First-principles data

When MoOCl4 on Al-precovered Mo(321) (5.4 Al/nm²) (in-plane cell area 1.11 nm²) is calculated with rev-vdW-DF2 (remark: an adsorbed state may be short-lived; it may split as it lands), the shortest bond between an Mo atom of the adsorbate and an Mo atom of the surface is 2.54 Å, the shortest interfacial Cl–Al bond, adsorbate Cl to surface Al is 2.30 Å, the shortest interfacial Cl–Mo bond, adsorbate Cl to surface Mo is 2.53 Å, the shortest interfacial O–Al bond, adsorbate O to surface Al is 1.87 Å, the shortest interfacial O–Mo bond, adsorbate O to surface Mo is 2.31 Å and the max. Mo-Cl bond length (adsorbate) is 2.74 Å.